DFT results

Compound  Case  Theory  Remark  Result
amorphous In-Ga-Zn oxide (In:Ga:Zn = 1:3:6)  Ga atom (bonded to 4 O; 3.66 Å from the defect) at an O vacancy holding one H (charge -1; as H on metal; the missing O was bonded to 1 Ga and 3 Zn; nearest metals Zn at 1.7 Å, Ga at 1.8 Å, Zn at 2.1 Å, Zn at 2.1 Å and Ga at 3.4 Å)  HSE06 on r2SCAN geometries  such values missed their lab check; a learned potential made the glass; it may ionize in a larger cell; metals trap two of the electrons, and in HSE06 such forms are almost never as stable as charge +1  ⁷¹Ga quadrupolar coupling constant C_Q 20.2 MHz
amorphous In-Ga oxide (In:Ga = 1:2)  Ga atom (bonded to 5 O; 3.97 Å from the defect) at an O vacancy (charge +2; the missing O was bonded to 3 Ga; nearest metals Ga at 1.8 Å, Ga at 2.1 Å, Ga at 2.8 Å, In at 3.1 Å and Ga at 3.5 Å)  LAK on r2SCAN geometries  such values missed their lab check; a learned potential made the glass  ⁷¹Ga quadrupolar coupling constant C_Q -24.5 MHz
amorphous InGaO_x (In/Ga = 1/5)  Ga atom (bonded to 5 O; 3.67 Å from the defect) at an O vacancy holding two H (charge +2; as one H on metal and a hydroxyl; the missing O was bonded to 3 Ga; nearest metals Ga at 1.9 Å, Ga at 2.2 Å, Ga at 2.3 Å, In at 3.5 Å and Ga at 3.7 Å)  DFT-r2SCAN  such values missed their lab check; a learned potential made the glass  ⁷¹Ga quadrupolar coupling constant C_Q 21.5 MHz; EFG asymmetry parameter η 0.58
In-Ga-Zn oxide (amorphous, 1:4:1 metal atomic ratio)  Ga atom (bonded to 4 O; 3.47 Å from the defect) at an O vacancy (charge +2; the missing O was bonded to 2 Ga and 1 Zn; nearest metals Ga at 1.6 Å, Ga at 2.4 Å, Zn at 2.7 Å, Ga at 3.0 Å and Ga at 3.5 Å)  HSE06 on r2SCAN geometries  such values missed their lab check; a learned potential made the glass; includes a lasting rearrangement of the glass  ⁷¹Ga quadrupolar coupling constant C_Q -16.2 MHz
Ga<sub>2</sub>O<sub>3</sub> in the amorphous phase  Ga atom (bonded to 5 O; 2.48 Å from the defect) at interstitial H (charge -1; as a hydroxyl; nearest metals Ga at 2.5 Å, Ga at 2.5 Å, Ga at 2.7 Å, Ga at 2.9 Å and Ga at 3.1 Å)  DFT-r2SCAN  such values missed their lab check; a learned potential made the glass; metals trap two of the electrons  ⁷¹Ga quadrupolar coupling constant C_Q -5.9 MHz; EFG asymmetry parameter η 0.87
In-Ga-Zn oxide (amorphous, 2:3:1 metal atomic ratio)  Ga atom (bonded to 4 O; 2.55 Å from the defect) at interstitial H (charge -1; as a hydroxyl; nearest metals Zn at 2.3 Å, Ga at 2.5 Å, In at 2.7 Å, In at 3.0 Å and Ga at 3.1 Å)  DFT-r2SCAN  such values missed their lab check; a learned potential made the glass; it may ionize in a larger cell; metals trap two of the electrons, and in HSE06 such forms are almost never as stable as charge +1; includes a lasting rearrangement of the glass  ⁷¹Ga quadrupolar coupling constant C_Q 13.2 MHz; EFG asymmetry parameter η 0.27
amorphous GaZnO_x (Ga/Zn = 2/1)  Ga atom (bonded to 4 O; 3.57 Å from the defect) at an O vacancy (charge +2; the missing O was bonded to 2 Ga and 1 Zn; nearest metals Zn at 2.6 Å, Zn at 3.0 Å, Ga at 3.1 Å, Ga at 3.2 Å and Ga at 3.6 Å)  LAK on r2SCAN geometries  such values missed their lab check; a learned potential made the glass  ⁷¹Ga quadrupolar coupling constant C_Q -7.7 MHz
In-Ga-Zn oxide (amorphous, 2:1:1 metal atomic ratio)  Ga atom (bonded to 5 O; 2.42 Å from the defect) at an O vacancy (charge +2; the missing O was bonded to 2 In, 1 Ga and 1 Zn; nearest metals In at 2.1 Å, Ga at 2.4 Å, In at 2.7 Å, Zn at 2.7 Å and In at 3.5 Å)  HSE06 on r2SCAN geometries  such values missed their lab check; a learned potential made the glass  ⁷¹Ga quadrupolar coupling constant C_Q -21.2 MHz
In-Ga-Zn oxide (amorphous, 1:1:4 metal atomic ratio)  Ga atom (bonded to 4 O; 3.56 Å from the defect) at an O vacancy holding one H (charge +1; as H on metal; the missing O was bonded to 1 In and 3 Zn; nearest metals Zn at 1.8 Å, Zn at 1.8 Å, Zn at 2.0 Å, In at 2.4 Å and Ga at 3.6 Å)  DFT-r2SCAN  such values missed their lab check; a learned potential made the glass; the sign means little, as η is near 1  ⁷¹Ga quadrupolar coupling constant C_Q 10.0 MHz; EFG asymmetry parameter η 0.92
amorphous Ga-Zn oxide (Ga:Zn = 5:1)  Ga atom (bonded to 4 O at 1.82 to 1.87 Å) (the lower in coupling of 2 such), defect-free, quenched sample 5  r2SCAN with semicore states  such values missed their lab check; a learned potential made the glass  ⁷¹Ga quadrupolar coupling constant C_Q 11.3 MHz
In-Ga-Zn oxide (amorphous, 1:2:1 metal atomic ratio)  Ga atom (with a share of the trapped electrons; neighbours O at 1.83, 1.83 and 1.96 Å; nearest metal In at 2.63 Å; 1.67 Å from the defect) at an O vacancy with one H 3.9 Å away (charge -1; as H on metal; the missing O was bonded to 1 In and 2 Ga; the metals nearest to the vacant site are In at 1.4 Å, Ga at 1.7 Å, Zn at 2.2 Å, Ga at 2.8 Å and Zn at 3.6 Å)  LAK on r2SCAN geometries  such values missed their lab check; a learned potential made the glass; metals trap two of the electrons, and in HSE06 such forms are almost never as stable as charge +1  ⁷¹Ga quadrupolar coupling constant C_Q 21.7 MHz; EFG asymmetry parameter η 0.50
amorphous GaZnO_x (Ga/Zn = 1/2)  Ga atom (bonded to 4 O; 3.37 Å from the defect) at interstitial H (charge -1; as a hydroxyl; nearest metals Zn at 2.5 Å, Zn at 2.6 Å, Ga at 2.7 Å, Zn at 2.7 Å and Ga at 2.7 Å)  LAK on r2SCAN geometries  such values missed their lab check; a learned potential made the glass; metals trap two of the electrons, and in HSE06 such forms are almost never as stable as charge +1; includes a lasting rearrangement of the glass  ⁷¹Ga quadrupolar coupling constant C_Q -9.9 MHz
In-Ga-Zn oxide (amorphous, 2:1:3 metal atomic ratio)  Ga atom (bonded to 5 O; 3.68 Å from the defect) at an O vacancy holding two H (charge 0; as two H on metals; the missing O was bonded to 3 In and 1 Zn; nearest metals In at 2.0 Å, In at 2.1 Å, Zn at 2.5 Å, In at 2.6 Å and Zn at 3.2 Å)  LAK on r2SCAN geometries  such values missed their lab check; a learned potential made the glass; the sign means little, as η is near 1  ⁷¹Ga quadrupolar coupling constant C_Q 8.8 MHz
In-Ga-Zn oxide (amorphous, 1:1:2 metal atomic ratio)  Ga atom (bonded to 5 O; 3.72 Å from the defect) at interstitial H (charge -1; as a hydroxyl; nearest metals Zn at 2.4 Å, Zn at 2.5 Å, Zn at 2.6 Å, Zn at 2.7 Å and In at 2.8 Å)  HSE06 on r2SCAN geometries  such values missed their lab check; a learned potential made the glass; it may ionize in a larger cell; metals trap two of the electrons, and in HSE06 such forms are almost never as stable as charge +1  ⁷¹Ga quadrupolar coupling constant C_Q -19.7 MHz
InGaZnO<sub>4</sub> in the amorphous phase  Ga atom (bonded to 5 O; 3.64 Å from the defect) at an O vacancy holding one H (charge -1; as H on metal; the missing O was bonded to 1 In, 2 Ga and 1 Zn; nearest metals Zn at 1.9 Å, Ga at 1.9 Å, In at 2.5 Å, Ga at 2.9 Å and Ga at 3.1 Å)  LAK on r2SCAN geometries  such values missed their lab check; a learned potential made the glass; it may ionize in a larger cell; metals trap two of the electrons, and in HSE06 such forms are almost never as stable as charge +1; includes a lasting rearrangement of the glass  ⁷¹Ga quadrupolar coupling constant C_Q -6.1 MHz
amorphous InGaO_x (In/Ga = 3/1)  Ga atom (bonded to 4 O at 1.83 to 1.87 Å), pristine, quenched model 6  LAK on r2SCAN geometries  such values missed their lab check; a learned potential made the glass  ⁷¹Ga quadrupolar coupling constant C_Q -14.3 MHz
In-Ga-Zn oxide (amorphous, 4:2:3 metal atomic ratio)  Ga atom (neighbours O at 1.82, 1.91 and 1.95 Å; H at 1.57 Å; nearest metal Zn at 2.97 Å; 1.57 Å from the defect) at an O vacancy with one H 2.7 Å away (charge -1; as H on metal; the missing O was bonded to 1 In, 1 Ga and 1 Zn; the metals nearest to the vacant site are Zn at 1.8 Å, In at 1.8 Å, In at 2.8 Å, In at 2.9 Å and Ga at 3.1 Å)  HSE06 on r2SCAN geometries  such values missed their lab check; a learned potential made the glass; metals trap two of the electrons, and in HSE06 such forms are almost never as stable as charge +1  ⁷¹Ga quadrupolar coupling constant C_Q -25.0 MHz; EFG asymmetry parameter η 0.80
In-Ga-Zn oxide (amorphous, 5:1:3 metal atomic ratio)  Ga atom (bonded to 4 O; 3.26 Å from the defect) at an O vacancy (charge 0; the missing O was bonded to 2 In, 1 Ga and 1 Zn; nearest metals In at 1.7 Å, In at 1.9 Å, Zn at 2.6 Å, Ga at 3.2 Å and Ga at 3.3 Å)  LAK on r2SCAN geometries  such values missed their lab check; a learned potential made the glass  ⁷¹Ga quadrupolar coupling constant C_Q 20.9 MHz
In-Ga-Zn oxide (amorphous, 5:1:6 metal atomic ratio)  Ga atom (bonded to 4 O at 1.83 to 1.87 Å), pristine, quenched model 5  LAK on r2SCAN geometries  such values missed their lab check; a learned potential made the glass  ⁷¹Ga quadrupolar coupling constant C_Q 6.0 MHz
amorphous GaZnO_x (Ga/Zn = 1/1)  Ga atom (bonded to 4 O; 3.80 Å from the defect) at an O vacancy holding two H (charge 0; as two H on metals; the missing O was bonded to 2 Ga and 1 Zn; nearest metals Ga at 1.8 Å, Ga at 1.9 Å, Zn at 2.4 Å, Zn at 2.6 Å and Ga at 3.4 Å)  LAK on r2SCAN geometries  such values missed their lab check; a learned potential made the glass; includes a lasting rearrangement of the glass; the sign means little, as η is near 1  ⁷¹Ga quadrupolar coupling constant C_Q -9.7 MHz
amorphous In-Ga oxide (In:Ga = 1:1)  Ga atom (bonded to 4 O; to 5 O without the defect; 2.52 Å from the defect) at an O vacancy (charge 0; the missing O was bonded to 1 In and 2 Ga; nearest metals In at 1.5 Å, Ga at 1.8 Å, Ga at 2.5 Å, Ga at 3.0 Å and Ga at 3.6 Å)  LAK on r2SCAN geometries  such values missed their lab check; a learned potential made the glass  ⁷¹Ga quadrupolar coupling constant C_Q -30.9 MHz
amorphous InGaO_x (In/Ga = 2/1)  Ga atom (bonded to 4 O; 1.99 Å from the defect) at an O vacancy (charge +2; the missing O was bonded to 2 In and 1 Ga; nearest metals Ga at 2.0 Å, In at 2.3 Å, In at 2.6 Å, Ga at 2.9 Å and Ga at 3.7 Å)  HSE06 on r2SCAN geometries  such values missed their lab check; a learned potential made the glass  ⁷¹Ga quadrupolar coupling constant C_Q -14.1 MHz